Calculated properties

| compound | space group | case | experiment | method | remark | result |
|---|---|---|---|---|---|---|
| ordered CdTe0.8S0.2 | R3m, #160 | - | - | hybrid DFT (HSE06) | - | computed band gap 1.13 eV |
| RuInCa2O6 | C2/m, #12 | - | - | hybrid DFT (HSE06) | - | computed direct gap E_g^dir 2.56 eV; computed E_g (with SOC) 2.41 eV |
| Pb3Au | Pm-3m, #221 | - | Pb3Au (tetragonal, I-42m): density = 12.8 g/cm³ | DFT (r2SCAN) | - | crystal density 12.52 g/cm³; energy relative to competing phases 118 meV per atom; cohesive energy (E_coh) 2.92 eV/atom; electronic density of states at the Fermi level N(E_F) 0.49 per eV per atom |
| rock-salt NiO | - | temperature: 300 | - | Boltzmann equation in the hybrid HSE06 | - | mean ratio of phonon linewidth to phonon frequency at 300 K from the Boltzmann equation with HSE06 force constants 1.52 %; wave-like tunneling fraction of κ_L at 300 K from the Boltzmann transport equation with HSE06 0.38 % |
| Hf2AcN3(01-11) surface | P-3m1, #164 | - | - | DFT (r2SCAN) | - | surface formation energy 1.16 J/m² |
| VBa2Br6 | P21/c, #14 | - | - | hybrid DFT (HSE06) | - | computed band gap 4.25 eV |
| As2Te2S | P21/c, #14 | temperature: 300 | - | Boltzmann equation in r2SCAN+rVV10 | - | average lattice thermal conductivity at 300 K (r2SCAN+rVV10) 2.14 W m-1 K-1; smallest eigenvalue of the κ_L tensor at 300 K (r2SCAN-BTE) 0.88 W m-1 K-1; ratio of κ_L in the most conductive direction to that in the least conductive at 300 K (Boltzmann transport, r²SCAN) 3.76; average relative linewidth ⟨Γ/ω⟩ at 300 K from the r2SCAN phonon Boltzmann equation 1.31 %; r2SCAN BTE coherent share of κ_lat at 300 K 2.92 % |
| MnBa2S3 | Pnma, #62 | - | - | Boltzmann equation in r2SCAN+rVV10 | without scattering by spins | ratio of κ_L in the most conductive direction to that in the least conductive at 300 K (Boltzmann transport, r²SCAN) 1.75; smallest eigenvalue of the κ_L tensor at 300 K (r2SCAN-BTE) 1.90 W m-1 K-1; average lattice thermal conductivity at 300 K (r2SCAN+rVV10) 2.48 W m-1 K-1 |
| CrGeO4 | Cmmm, #65 | - | - | r2SCAN, at 300 K with vibrations | - | vibrationally corrected r²SCAN volume at 300 K 9.52 Å³/atom |
| Co3HfB2 | P6/mmm, #191 | - | - | DFT (r2SCAN) | - | modulus of rigidity 176 GPa; modulus of elasticity 434 GPa |
| Li2BaI4 | I-42d | - | - | DFT (r2SCAN) | - | modulus of rigidity 6 GPa; modulus of elasticity 16 GPa |
| AlTlSiO4 | P21/c, #14 | - | - | DFT (r2SCAN) | - | crystal density 5.10 g/cm³; energy relative to competing phases -36 meV per atom; cohesive energy (E_coh) 5.80 eV/atom |
| pyrochlore Mn2Lu2O7 | - | - | - | r2SCAN+U | - | computed band gap 1.67 eV |
| AlZn | R-3m, #166 | - | - | phonons alone in r2SCAN, at 300 K | - | electronic mean free path ℓ at T = 300 K from r²SCAN, with any spin–orbit coupling correction included 17.4 nm; phonon contribution to the electrical resistivity at 300 K at the r2SCAN level, with any spin-orbit coupling (SOC) correction included 4.23 micro-ohm cm |
| IrSc6O12 | R-3, #148 | - | - | r2SCAN, with HSE06's ε∞ | - | highest optical phonon frequency for q → 0 including the nonanalytic term 770 1/cm; birefringence in the static limit 0.504 |
| Zr3ScN4 | Pm-3m, #221 | - | - | G0W0 from r2SCAN | - | hot-electron lifetime at 2 eV (G0W0) 6.7 fs; single-shot GW inelastic MFP of excited electrons at 2 eV 5.3 nm; single-shot GW inelastic MFP of excited electrons at 5 eV 1.4 nm; G0W0 hole lifetime at 2 eV 6.5 fs; hot-hole inelastic mean free path λ_h at 2 eV from one-shot GW 5.6 nm |